First-principles data

crystal  space group  system  functional  remark  result
FeTaTe3 (iron tantalum telluride)  P21/m  sheet, 1-layer  rev-vdW-DF2  doubtful  spin polarization near E_F 13.92 %
CdZnSi2As4  I-4  -  sX-LDA  -  directionally averaged hole effective mass (harmonic mean) 0.227 mₑ
D022 niobium trialuminide  -  (100) surface, d_slab = 9.6 Å  TM  -  density of electronic states g(E) within roughly 0.2 eV on either side of the Fermi level 0.451 states/eV per atom
intermetallic IrSn2  Fm-3m  point defect Co_Ir, 1/8 substitution  HSE06  -  substitution energy E_sub 1.60 eV
Fe2Pt3  Fdd2  (100) surface, 6.9 Å film  PBEsol+DMFT  -  max. long-lived d moment (PM state) 2.899 Bohr magnetons; highest instantaneous on-site magnetic moment of the d electrons 3.034 Bohr magnetons
Pb4Sn4Se2Te3S3  C2/m  -  r2SCAN+rVV10  -  heat of formation -0.48 eV per atom
Hf2Zr2N3  C2/m  (001) surface, 10.8 Å film  HSE06  -  density of electronic states g(E) within roughly 0.2 eV on either side of the Fermi level 0.304 states/eV per atom
Rb2MnHgCl6  Fm-3m  (100) surface, 7.2 Å film  LDA  not the ground state; doubtful: the run may have ended in a false, metastable or unconverged electronic or spin state  electron affinity 5.15 eV